Ga₂AlAs₂P (space group Cm, no. 8) was studied in HSE06 (remark: doubtful: it includes the strain energy of another functional's geometry), where its mixing enthalpy with respect to Cmc21 Ga₂AlP₃ and Cmc21 Ga₂AlAs₃ equals 6.508 meV per atom.